DFT results

Formula	Symmetry	Theory	Result
Ag2Hf3OF12	R-3m	r2SCAN	F 2p orbital occupancy per atom 5.6; F 2p-band center vs. VBM (occupied states) -4.22 eV
TaP4	C2/c, monoclinic	r2SCAN	ε″ (interband, 3 eV) 12; ε″ (interband, 5 eV) 14